Simulation summary

Ga3AlN3P in P3m1, carbon incorporated on the nitrogen sublattice (C_N) (next to 1 Al and 3 Ga), substituted fraction x = 1/12; GGA-PBEsol (remark: doubtful); DOS near EF (about ±0.4 eV) 0.047 states/eV per atom
Ga2NP in P3m1, silicon incorporated on the gallium sublattice (Si_Ga) (next to 1 N), 25% Si-doped; GGA-PBE (remark: doubtful); DOS near EF (about ±0.4 eV) 0.189 states/eV per atom